Computed values

Crystal	Case	Method	Remark	1σ scatter in ΔE_B(Ga 2p) over 14 sites where the atom is Ga [eV]
low-density a-InGaZnO4 (ρ = 5.53 g/cm³)	nearest metal to an H on metal at an O vacancy holding one H (charge -1; with two electrons trapped on metals)	LAK ΔSCF on r2SCAN geometries	not checked against measurements; a learned potential made the glass; some sites may ionize in a larger cell; some sites aren't minima in HSE06; some sites include a lasting rearrangement of the glass; most sites are probably less stable than at charge +1	0.36